DFT results

crystal & symmetry & case & method & remark & effective mass of electrons [mₑ] \\
\hline
C16H8F2N2S2 & P21/c & - & r2SCAN+D3(BJ) & - & 2.36 \\
Al6AsP5 & Cm & - & DFT-PBEsol & doubtful & 0.31 \\
Sn2PtS6 & C2/m & at 6 GPa & HSE06+D3(BJ) & - & 0.36 \\
C2Cl4N3P & Cmcm & at 1.5 GPa & r2SCAN+D4 & - & 3.26 \\
In2Al5As4P3 & R3m & at 2 GPa & DFT (r2SCAN) & - & 0.35 \\
Al4CO4 & Cmc21 & +2% biaxial strain in the (001) plane & hybrid DFT (HSE06) & - & 0.38 \\
HgCl2 & Cmc21 & - & r2SCAN+rVV10 & - & 0.52 \\
AlBiO3 & C2/m & - & r2SCAN+D3(BJ) & - & 0.73 \\
YScAl4N6 & Pm & +2.4% uniaxial strain along [001], other dimensions held & DFT-PBEsol & - & 0.34 \\
Pb2ZrO2Se2 & I4/mmm & +3% uniaxial strain along [110], other dimensions held & SOGGA & - & 0.24 \\
In3GaTe4 & - & sheet, +1.5% uniaxial strain along a shortest lattice vector, other dimensions held & DFT (r2SCAN) & - & 0.19 \\
Sr2Ca2PBiO & I4mm & - & DFT (r2SCAN) & - & 0.24 \\
h-boron nitride & - & -3.6% uniaxial strain along [1-100], other dimensions held & DFT (LDA) & - & 0.51 \\
Tl6AlGaPtO8 & F-43m & - & DFT-PBEsol & - & 0.13 \\
indium sulphide & Cc & - & DFT (r2SCAN) & - & 0.24 \\
CS14 & R-3m & +3% biaxial strain in the (0001) plane, other dimensions held & rVV10 & - & 0.52 \\
Cu2HPS4 & P1 & - & DFT-PBEsol & - & 0.48 \\
lead(II) carbonate & Pmmn & on the lattice of BaCO3 & hybrid DFT (HSE06) & - & 1.00 \\
W2SnS5Te & Cm & - & HLE17 & - & 2.01 \\
C2H2N4O12 & P21/c & -1.2% biaxial strain in the (010) plane & r2SCAN+D3(BJ) & - & 7.47 \\
monoclinic zinc tungsten oxide & - & - & DFT-PBEsol & - & 1.37 \\
copper silver sulfide & Pnma & - & mBEEF & doubtful & 0.96 \\
BiNSe2F6 & Cmmm & - & HSE06+D3 & doubtful: two programs disagree under rev-vdW-DF2 & 0.74 \\
C5FeO5 & C2/c & at 2 GPa & SOGGA & - & 3.91 \\
AgPbSeF & P4/nmm & -1% biaxial strain in the (001) plane & r2SCAN+rVV10 & - & 0.67 \\
MnC18N5H16O4 & P-1 & - & mBEEF & - & 2.91 \\
Sn5SSe3Te & I4mm & - & mBEEF & doubtful: the gap is so narrow that the bands may be inverted & 0.19 \\
Ga3Se2S & P3m1 & -1.5% biaxial strain in the (0001) plane & TASK & - & 0.61 \\
C2H4N2Te2 & P21/c & - & r2SCAN+D3(BJ) & - & 1.05 \\
Si3TeO8 & C2 & - & DFT (r2SCAN) & - & 1.54 \\
Ti3Pt2NiSi3 & P3m1 & -1% uniaxial strain along [11-20] & LAK & doubtful & 2.16 \\
AuTaBr6 & R-3 & at 8 GPa & GLLB-SC & - & 0.86 \\